First-principles data

compound & space group & system & method & remark & result \\
\hline
TiWHf2O8 (100) surface & Cmm2 & 10.0-Å-thick slab & HISS & - & ionization potential 5.83 eV \\
YbNi4B & P6/mmm & Pd substituting for Ni (6-fold site), 1 in 24 & DFT-PBEsol & - & lattice constant a 4.922 Å; unit cell dimension c 6.861 Å; doped-site bond distance d_avg, averaged over the 6 nearest neighbours 2.512 Å; relative change in volume per atom 1.240 % \\
AlCrTiC & P-6m2 & - & DFT-r2SCAN & - & formation energy -0.43 eV per atom \\
CsRbHgF6 & P3m1 & neutral Rb interstitial, 27-atom cell, from the pure elements & PET-MAD-S 1.6 (machine-learned potential) & - & formation energy E_f -3.60 eV \\
Co3Cu3S8 & R-3m & Fe substituting for Cu (6-fold site), 1 in 6 & PBEsol+DMFT & - & largest screened d-shell local moment in the paramagnetic phase 1.125 μB; max. d-shell μ_inst 1.911 μB \\
In3Ga3Se4Te2 & Cm & sheet, 2 layers & rev-vdW-DF2 & doubtful & conduction band minimum below the vacuum level 4.56 eV \\
KNa2Ag3P2 & R-3m & neutral Na vacancy, 32-atom cell, from the pure elements & optB86b-vdW & doubtful: it includes the strain energy of another functional's geometry & formation energy E_f 1.81 eV \\
AlIn4P3Sb2 (100) surface & I-4m2 & 6.4-Å-thick slab & DFT-HSE06 & - & calculated energy band gap 0.53 eV \\
Al4PAsSb2 & P3m1 & (11-20) surface, 4.1 Å film & optB88-vdW & - & ionization potential 5.54 eV \\
Ni3PdCaB & P6/mmm & neutral Ca on the Ni site (Ca_Ni), 36-atom host supercell, chemical potentials taken from the elemental phases & MACE-MPA-0 (machine-learned potential) & - & formation energy E_f 1.74 eV \\
V3NbS12 & P1 & - & vdW-DF2 & - & density of states N(E) averaged over approximately EF ± 0.4 eV 0.345 states/eV per atom; near-EF spin polarization 7.60 %; maximum local spin moment 0.773 μB \\
Cu2LaO4 & I41/a & - & DFT-r2SCAN & doubtful: the cells may differ in a second way, such as a distortion that only some of them made, so their differences needn't come from the stated change & density of states N(E) averaged over approximately EF ± 0.4 eV 0.215 states/eV per atom; near-EF spin polarization 79.74 %; maximum local spin moment 0.343 μB \\